{"compound": "HfO2(-111) (monoclinic, hydroxylated, 2.3 terminal OH nm⁻² + 2.3 bridging OH nm⁻²)", "system": "Hf atom (bonded to O and 11 C, and to O of the surface) of intact adsorbed Hf(MeCp)2Me(OMe), adsorption density 0.76 nm⁻²", "method": "PBEsol ΔSCF on r²SCAN+rVV10 geometries", "remark": "its lab check passed, but had no case like this; its calibration, in a metal, may not carry over; less sure for a transition metal in a compound", "core-level Hf 4f7/2 binding energy (from the vacuum level of the adsorbate-free surface, calibrated to one measured line) [eV]": 20.79}